First-principles data

When Ti2Hf3ScC (R3m) is calculated with r²SCAN, the average volume per atom is 18.6 A^3/atom.
We ran r²SCAN on SnPbK2O3 (R3m) and found that its average volume per atom is 22.0 A^3/atom.